First-principles data

We ran r2SCAN+rVV10 on NbPo2 (#160) and found that its 450 nm reflectance is 45 %, its 550 nm reflectance is 39 %, its 633 nm reflectance is 37 % and its 650 nm reflectance is 37 %.

When the Hf-Fe-Ir-Al compound HfFeIrAl (#216) is calculated with r2SCAN, the average Bader volume of Hf is 11.7 Å³, the average Bader volume of Fe is 14.5 Å³, the average Bader volume of Ir is 25.7 Å³ and the average Bader volume of Al is 6.1 Å³.

When Cu2PtF6 (C2/c) is calculated with r2SCAN+U+rVV10, the absolute local spin moment on Cu including SOC is 0.69 Bohr magnetons and the total spin moment (SOC included) is 1.82 μB per formula unit.

When Sc4Se3S (#65) is calculated with r2SCAN, the 400–700 nm absorption cross section per volume of a sphere in water in the small-particle limit is 36 μm²/μm³ and the 700–1350 nm absorption cross section per volume of a sphere in water in the small-particle limit is 8.2 μm²/μm³.

When CuZn4 (I4/m) is calculated with r2SCAN, the worst-axis ρ0λ is 8.34 ×10⁻¹⁶ Ω m².

We ran HSE06 on CsSrUBr6 (P-31c) and found that its calculated min. direct gap is 3.32 eV.

When BaSr5Au6 (Cmmm) is calculated with r2SCAN, the perceptual lightness L* is 72, the a* (CIELAB colour) is 1, the color parameter b* is 36 and the CIELAB chroma C* is 36.

When CaRuO3 (R-3) is calculated with r2SCAN, the C11 is 249 GPa, the C12 is 155 GPa, the C13 is 93.6 GPa, the C33 is 182 GPa, the C44 is 56.7 GPa and the C14 is 5.5 GPa.

We ran r2SCAN on the yttrium cobalt palladium carbide Y2CoPdC (#123) and found that its C11 is 222 GPa, its C12 is 60.1 GPa, its C13 is 42.6 GPa, its C33 is 321 GPa, its C44 is 32.2 GPa and its C66 is 52.3 GPa.

When K2SrI2Br2 (#12) is calculated with HSE06, the calculated E_gap is 4.7 eV.

When the holmium platinum silicide HoPt2Si (#62) is calculated with r2SCAN, the average Bader volume of Ho is 14.5 Å³, the average Bader volume of Pt is 21.4 Å³ and the average Bader volume of Si is 11.5 Å³.

When the Sc-Co-Pt-Zn compound Sc4Co2PtZn (#166) is calculated with r2SCAN, the volume per atom is 17 Å³ per atom.